Formula	Symmetry	Case	Functional	Result
ScB₃N₄	P-43m	-	r2SCAN	cell volume per atom 7.8 Å³ per atom
CrRhGa	P3m1	-	MACE-MPA-0 (machine-learned potential)	Voigt–Reuss–Hill shear modulus 64.42 GPa; isotropic Young's modulus in the Voigt–Reuss–Hill (VRH) scheme 169.7 GPa; stiffness matrix element C11 247.9 GPa; stiffness matrix element C12 102.0 GPa; stiffness matrix element C13 101.2 GPa; stiffness matrix element C33 292.7 GPa
BeO (beryllium oxide)	P4₂/mnm	(001) biaxial strain, ε = +1%	PET-OMAD-S+D3(BJ) (machine-learned potential)	wavenumber of the lowest-lying optical phonon at the Brillouin zone centre (negative if imaginary) 162.7 1/cm
BaFeGeO6	P312	on the lattice of BaRuGeO6	vdW-DF-C09	magnetization M 0.23 μB/atom